First-principles data

Compound & Space group & Method & Remark & Bulk modulus divided by modulus of rigidity & Longitudinal acoustic velocity [km/s] & Shear sound velocity [km/s] & Average sound velocity [km/s] & Debye temp. [K] & Amorphous limit of the lattice thermal conductivity [W/m·K] \\
\hline
SrSnSi & C2/m & r²SCAN & metallic, and in good metals electrons carry most of the heat & 1.55 & 4.30 & 2.53 & 2.81 & 272 & 0.55 \\
La$_4$IrSi$_3$ & Pmm2, #25 & r²SCAN & metallic, and in good metals electrons carry most of the heat & 2.74 & 3.91 & 1.94 & 2.18 & 220 & 0.50 \\